zincblende ZnS (F4̄3m), uniaxially strained by +0.75% along [111] by DFT-PBEsol (remark: doubtful) => uniaxial normal stress (compression negative) 0.744 GPa
B4 ZnO, uniaxial ε_[0001] = +2%, ε⊥ = 0 by LDA+U (remark: doubtful) => uniaxial normal stress (compression negative) 4.803 GPa